Simulation summary

a-InGaZnO4 (6.9 OH/nm²), band of the antisymmetric Zn-O stretch of O bonded to two Zn and Zr (one mode per cell) at the reacting site before the step O-ZrCl3* + H2O → O-ZrCl2(OH)* + HCl (earlier: ZrCl4 binds at O-H and loses Cl as HCl), 1.2 nm² supercell by r²SCAN+rVV10 (remark: not checked against measurements; one small patch, and a learned potential made the glass; other bonds also changed, which the equation doesn't show; less sure, as it couples to atoms that were held) → infrared intensity per cell for polarization perpendicular to the surface 0.2 km/mol
rutile TiO2 in P42/mnm, no. 136, magnesium–hydrogen complex (Mg_Ti–H_i), charge 0, spin 1/2, about C1 symmetry, nucleus: O with 3 Ti at 1.92 to 2.01 Å, 2.69 Å from the atom with the most spin by DD-PBE0 on HSE06 geometries (remark: this charge is never the stable one) → ¹⁷O Fermi contact term -3.63 MHz, uniaxial hyperfine constant b of the oxygen-17 nucleus (A∥ = a + 2b) -5.33 MHz, nuclear quadrupole coupling constant of ¹⁷O 1.45 MHz, spin density integrated over the atom's Voronoi cell 0.030 electrons
amorphous In-Zn-O with In:Zn = 1:2, Zn atom (bonded to 5 O; 3.88 Å from the defect) at an O vacancy (charge 0; the missing O was bonded to 4 Zn; nearest metals Zn at 1.4 Å, Zn at 1.6 Å, Zn at 1.7 Å, Zn at 2.3 Å and Zn at 3.1 Å) by r2SCAN (remark: not checked against measurements; a learned potential made the glass; with the core hole its sign may differ) → Zn 1s binding energy shift in the initial-state approximation, relative to the Zn mean in the pristine film 0.21 eV, Zn 1s binding energy shift in the initial-state approximation, relative to the same atom without the defect 0.12 eV
silicon (100) surface in the 2×1 reconstruction with one hydrogen atom at each end of every dimer, etch step (*Si)2(*SiH)SiH + H2O2(g) → (*Si)(*SiH)SiH(OH) + *Si(OH) (H2O2 breaking the Si-Si back bond; doped with As; As in place of a subsurface Si, two bonds from the site), 1.18 nm² supercell by r²SCAN+rVV10 (remark: for very heavy doping, and the dopant's effect is uncertain by about 0.1 eV; other bonds change too) → outward surface dipole change per cell from before to after the step, with any gas-phase product removed 0.22 e Å
a Ge dangling bond (backed by two Si and one Ge) near the interface of SiO2 on relaxed Si0.25Ge0.75(001), 0.9 Å into the Si0.25Ge0.75 from interface 1, total charge 0, reaction: Ge-H → H in one of that atom's back bonds by r²SCAN + harmonic transition-state theory (remark: one path at one site in one model; only H's modes are counted, with one too many at the saddle; no tunnelling; the same calculation in HSE06 missed its lab check) → KIE (k_H/k_D) of the forward reaction at 125 °C 1.3, KIE (k_H/k_D) of the forward reaction at 400 °C 1.1
10-cation-layer free-standing (110) slab of NaCl-type ZnO (Fm-3m), 2 by 2 cell, each surface having taken up 3 H2O for every 51 Å² by one-shot HSE06 on r²SCAN+rVV10 orbitals and geometries (remark: not checked against measurements; sensitive to the arrangement of H; the k-mesh can miss a band edge) → χ (bulk CBM, two-surface average) 2.75 eV
OH-terminated amorphous HfO2 (6.7 OH nm⁻²), surface Hf atom (bonded to 6 O, and to Cl of the adsorbate; 3.1 Å below the adsorbate-free surface's top heavy atom) beside the adsorbed product of the step O-H* + TaCl5 → O-TaCl4* + HCl, surface coverage 0.84 nm⁻² by r²SCAN ΔSCF on r²SCAN+rVV10 geometries (remark: its lab check passed, but had no case like this; one small patch, and a learned potential made the glass; the product may have lower forms; less sure for a transition metal in a compound) → Hf 4f7/2 core-level shift with respect to the substrate line 0.54 eV, Hf 4f7/2 core-level shift excluding final-state screening, relative to the same line of the substrate 0.51 eV, final-state contribution to the Hf 4f7/2 core-level shift relative to the substrate peak 0.03 eV
aqueous cleavage of the Hf-O bond in Hf(OH)3-OY(OH)2(H2O) (cluster model of doped or mixed HfO2) by HF2⁻, pathway with the entering group first bound to the metal, at 1 M etchant with 3 more explicit waters by PBE0-D3(BJ)/SMD//B3LYP-D4 (remark: this method missed its lab check; the metal has fewer neighbors than in many solids, so may react far more easily than its film; the metal may hold too few waters; ωB97M-V's barriers on metals are below measured ones; forms with a further bridge, which can be much lower, were left out) → ΔG‡(25 °C, largest rise from reactants or any earlier minimum) 72.2 kJ mol⁻¹, per-bond log10 TST rate (rate in s⁻¹) for 1 M etchant at T = 25 °C 0.1
bilayer of GaSe-type Ga2SeTe (Te-Ga-Ga-Se from the bottom) on ZrSe2 in AbC BaaB stacking, stacking notation starts at the bottom, capitals mark anions, common in-plane lattice imposed on the layers by r²SCAN+rVV10 (remark: not checked against measurements; rough, as the gap is nearly or fully closed) → E_VBM(Γ) − E_vac (top side) -5.458 eV, contribution of layer 1 from the bottom to the valence band maximum 0.00 %, contribution of layer 2 from the bottom to the valence band maximum 100 %, conduction band minimum at M relative to the top vacuum level -5.414 eV, contribution of layer 1 from the bottom to the conduction band minimum 99 %, contribution of layer 2 from the bottom to the conduction band minimum 1 %
In-Ga-Zn oxide (amorphous, 2:1:3 metal atomic ratio), Zn atom (bonded to 4 O; 3.94 Å from the defect) at an O vacancy (charge 0; the missing O was bonded to 3 In; nearest metals In at 1.9 Å, In at 2.0 Å, In at 2.6 Å, Ga at 2.7 Å and Ga at 3.2 Å) by LAK on r²SCAN geometries (remark: such values missed their lab check; a learned potential made the glass) → ⁶⁷Zn C_Q 12.2 MHz
otherwise clean Ge(001)-2×1, reaction BCl2* → BCl* + Cl* (decomposition of an adsorbed fragment; the group's Cl moves to a surface Ge atom that is three or more bonds from its site, and its B atom bonds to a surface Ge atom that is bonded to its site) at neighbouring atoms of two dimers in one row (Ge-BCl2 and Ge-Cl), 2.56 nm² cell by r²SCAN+rVV10 → d(Cl–Ge) at the TS (bond formed) 2.36 Å, d(B–Ge) at the TS (bond formed) 2.00 Å, transition-state interatomic distance of the B–Cl bond broken in the reaction 2.38 Å, minimum possible magnitude of the imaginary frequency at the saddle point 185 cm-1
In-Ga-Zn oxide (amorphous, 1:2:1 metal atomic ratio), Ga atom (neighbours O at 1.83, 1.84 and 1.85 Å; H at 1.65 Å; nearest metal Zn at 3.05 Å; 1.65 Å from the defect) at an O vacancy holding one H (charge -1; as H on metal; the missing O was bonded to 1 In and 2 Ga; nearest metals Ga at 1.9 Å, Ga at 1.9 Å, Zn at 3.0 Å, Ga at 3.1 Å and Ga at 3.2 Å) by HSE06 on r²SCAN geometries (remark: such values missed their lab check; a learned potential made the glass; it may ionize in a larger cell; metals trap two of the electrons, and in HSE06 such forms are almost never as stable as charge +1; includes a lasting rearrangement of the glass) → ⁷¹Ga NMR quadrupolar coupling parameter C_Q 11.2 MHz, EFG asymmetry parameter η 0.52
clean Ir(111) surface, Cl atom (bonded to W) of intact adsorbed WOCl4, surface coverage 0.98 nm⁻² by RPBE ΔSCF on r²SCAN+rVV10 geometries (remark: not checked against measurements; partly dissociated, with a bond stretched by over 18%; at best metastable, as a reacted form is lower; a charge-transfer final state, so the main line may lie higher) → Cl 2p3/2 BE shift (after adding the work function of the surface without adsorbates, reference: Cl attached to W in WOCl4 vapor) -2.43 eV
fragmentation of surface-bound Mo(CO)6 into surface-bound Mo(CO)5 and CO on the (110) face of molybdenum initially covered by 9.1 CO/nm², 1.75 nm² surface supercell by RPBE//rev-vdW-DF2 (remark: any barrier to entering the layer is left out) → saddle-point energy with respect to the gaseous reactant 1.46 eV
α-cristobalite SiO2(101) with a single-silanol density of 4.9 nm⁻², band of the O-H stretch of OH bonded to Si (one mode per cell) at the reacting site after the step O-HfCl3* + H → O-HfCl2* + HCl (earlier: HfCl4 binds at O-H and loses Cl as HCl), 1.6 nm² supercell by rev-vdW-DF2 (remark: such values missed their lab check in r2SCAN+rVV10; the product may have lower forms) → ω_harm 3689 cm-1
amorphous Ga-Zn oxide (Ga:Zn = 1:5), Zn atom (bonded to 4 O; 3.75 Å from the defect) at interstitial H (charge -1; as a hydroxyl; nearest metals Zn at 2.3 Å, Zn at 2.3 Å, Ga at 2.4 Å, Zn at 2.4 Å and Zn at 2.6 Å) by r2SCAN (remark: such values missed their lab check; a learned potential made the glass; it may ionize in a larger cell; metals trap two of the electrons, and in HSE06 such forms are almost never as stable as charge +1; the sign means little, as η is near 1) → ⁶⁷Zn C_Q 28.8 MHz, EFG asymmetry parameter η 0.98